single Pt adatom at a close-packed step of Mo(110) by transition-state theory on PBEsol with r2SCAN+rVV10's prefactor (remark: the same calculation in r2SCAN+rVV10 missed its lab check on barriers; the prefactor is assumed, and may be tenfold off) -> rate per path of descending the step by exchange (25 °C) 0.0048 s⁻¹, rate per path of descending the step by exchange (100 °C) 3.7 s⁻¹, rate per path of descending the step by exchange (250 °C) 7000 s⁻¹, rate per path of descending the step by exchange (400 °C) 460000 s⁻¹
Cu/Cu(111), single adatom at an A-type step with alternating Cu and Ti edge atoms by transition-state theory on r2SCAN+rVV10 with PBEsol's prefactor (remark: this method missed its lab check on barriers; the added element's arrangement is assumed; the prefactor is assumed, and may be tenfold off) -> rate per path of descending the step by exchange (25 °C) 1.2e+09 s⁻¹, rate per path of descending the step by exchange (100 °C) 5.2e+09 s⁻¹, rate per path of descending the step by exchange (250 °C) 2.9e+10 s⁻¹, rate per path of descending the step by exchange (400 °C) 7.4e+10 s⁻¹
single W adatom at a close-packed step on W(110) by transition-state theory on PBEsol with r2SCAN+rVV10's prefactor (remark: the same calculation in r2SCAN+rVV10 missed its lab check on barriers; the prefactor is assumed, and may be tenfold off) -> rate per path of descending the step by exchange (25 °C) 6.9e-09 s⁻¹, rate per path of descending the step by exchange (100 °C) 8.5e-05 s⁻¹, rate per path of descending the step by exchange (250 °C) 3.9 s⁻¹, rate per path of descending the step by exchange (400 °C) 1500 s⁻¹
Ir/Ir(111), single adatom at an A-type step with alternating Ir and Cu edge atoms by transition-state theory on PBEsol with r2SCAN+rVV10's prefactor (remark: the same calculation in r2SCAN+rVV10 missed its lab check on barriers; the added element's arrangement is assumed; the prefactor is assumed, and may be tenfold off) -> rate per path of descending the step by exchange (25 °C) 1.6e+06 s⁻¹, rate per path of descending the step by exchange (100 °C) 3e+07 s⁻¹, rate per path of descending the step by exchange (250 °C) 8.1e+08 s⁻¹, rate per path of descending the step by exchange (400 °C) 5e+09 s⁻¹